Calculated properties

TlPbGaH6 (space group P3m1); HSE (remark: without LO-TO splitting); highest zone-center phonon frequency 1577 cm⁻¹
SiH3Br (space group Cmc21), at 3 GPa; HSE06+D3 (remark: without LO-TO splitting); highest zone-center phonon frequency 2346 cm⁻¹
NbRu$_{2}$Cu (space group Fm-3m); HSE (remark: without LO-TO splitting); highest zone-center phonon frequency 201 cm⁻¹
PdIn$_{2}$SnBi (space group P3m1), on the lattice of CuIn2SnBi; GGA-PBEsol (remark: without LO-TO splitting); highest zone-center phonon frequency 172 cm⁻¹